Within PBE, monoclinic TaWMo$_2$ [P2/m, #10] (-2% biaxial strain in the (001) plane) is found to have a lattice parameter along the a axis of 2.731 Å, a cell length b of 4.415 Å, a unit-cell parameter c of 5.410 Å, a density of 14.36 g/cc, a mean nearest-neighbour distance of 2.724 Å and a shortest center-to-vertex distance in the W coordination polyhedron of 2.722 Å.

monoclinic Ba$_2$LaNbO$_6$ [C2/m, #12] (+2% biaxial strain in the (001) plane) was studied in PBEsol, where its lattice parameter along the a axis equals 10.68 Å, its cell length b equals 6.175 Å, its unit-cell parameter c equals 6.111 Å, its density equals 6.155 g/cc, its mean nearest-neighbour distance equals 2.175 Å and its shortest center-to-vertex distance in the Ba coordination polyhedron equals 2.662 Å.

orthorhombic HfZrO$_4$ [Pmmn, #59] (-0.8% uniaxial strain along [100]) was studied in PBEsol, where its lattice parameter along the a axis equals 3.540 Å, its cell length b equals 3.586 Å, its unit-cell parameter c equals 10.32 Å, its density equals 8.461 g/cc, its mean nearest-neighbour distance equals 2.064 Å and its shortest center-to-vertex distance in the Zr coordination polyhedron equals 2.065 Å.

Within PBEsol, tetragonal V$_3$PdCu$_3$Zn [P4mm, #99] is found to have a lattice parameter along the a axis of 3.700 Å, a unit-cell parameter c of 7.396 Å, a density of 8.451 g/cc and a mean nearest-neighbour distance of 2.558 Å.